Simulation summary

diamond (carbon), germanium-vacancy complex, charge 0, spin 1, about D3d symmetry, nucleus: C with 4 C at 1.53 to 1.55 Å, 2.44 Å from the atom with the most spin, mean of 12 alike by r2SCAN on HSE06 geometries (remark: in a test radical the isotropic part was over 25% off the all-electron value) -> ¹³C isotropic hyperfine parameter a_iso 5.27 MHz, b(¹³C) (where A∥ = a + 2b) 1.37 MHz
3C-carborundum, molybdenum at the silicon position, 3C polytype, charge +1, spin 1/2, about D2d symmetry, nucleus: C with 4 Si at 1.88 to 1.89 Å, 3.63 Å from the atom with the most spin, mean of 4 alike by r2SCAN on HSE06 geometries (remark: in a test radical the isotropic part was over 25% off the all-electron value) -> ¹³C isotropic hyperfine parameter a_iso -1.15 MHz, b(¹³C) (where A∥ = a + 2b) 0.17 MHz